DFT results

4H-SiC (P63mc), vanadium incorporated on the Si sublattice adjacent to a Si vacancy, 4H polytype, charge -1, spin 1, on the hexagonal site of Si and the quasi-cubic site of Si, about Cs symmetry, nucleus: Si with 4 C at 1.84 to 1.90 Å, 1.84 Å from the atom with the most spin; DD-PBE0 on HSE06 geometries; net spin on the atom (in its Voronoi cell) 0.005 electrons
monoclinic HfO2, C–W defect pair (C_O–W_Hf), charge -1, spin 1/2, on the O site with 4 Hf at a mean 2.20 Å, about C1 symmetry, nucleus: Hf with 6 O at 2.04 to 2.27 Å and 1 C at 2.26 Å, 3.24 Å from the atom with the most spin; DD-PBE0 on HSE06 geometries; net spin on the atom (in its Voronoi cell) -0.007 electrons
ordered Hf0.5Zr0.5O2 (Pc), W–O defect pair (W_Hf–O_i), polar orthorhombic phase, Hf and Zr in alternate (001) planes, charge -1, spin 1/2, about C1 symmetry, nucleus: Zr with 7 O at 2.05 to 2.28 Å, 3.48 Å from the atom with the most spin; r2SCAN on HSE06 geometries; net spin on the atom (in its Voronoi cell) 0.012 electrons
diamond cubic Si (Fd-3m), Ti interstitial defect, charge 0, spin 1, about C3v symmetry, nucleus: Si with 4 Si at 2.33 to 2.44 Å and 1 Ti at 2.43 Å, 2.43 Å from the atom with the most spin; PBEsol on HSE06 geometries (remark: the ground state is unsure); net spin on the atom (in its Voronoi cell) 0.035 electrons
monoclinic ZrO2, Mo incorporated on the Zr sublattice, charge 0, spin 1, about C1 symmetry, nucleus: Zr with 7 O at 2.05 to 2.28 Å, 3.43 Å from the atom with the most spin; DD-PBE0 on HSE06 geometries; net spin on the atom (in its Voronoi cell) 0.005 electrons